Calculated properties

Formula  Space group  Method  Calculated band-gap energy [eV]
Lu2CCl2  R-3m, no. 166  DFT-LDA  0.67